First-principles data

crystal; functional; length of the breaking C-H bond in the transition state [Å]; absolute value of the transition-state imaginary frequency, frozen slab [1/cm]; net Bader charge of the adsorbate at the transition state [e]; ZPE difference between transition state and initial state [eV]
the reaction CH3C(CH)N* → CH2C(CH)N* + H* on Mo(111); rev-vdW-DF2; 1.66; 941; -1.80; -0.15
reaction Ru(MeCp)2* → Ru(cyclo[C(CH2)CHCHCHCH])(MeCp)* + H* on Ru(0001); rev-vdW-DF2; 1.44; 850; -0.04; -0.14
H loss from cyclo[CCCH2CHCHCCHCH]* to the surface, giving cyclo[CCCHCHCCHCHCH]* + H*, on Rh(111); rev-vdW-DF2; 1.48; 856; -0.47; -0.13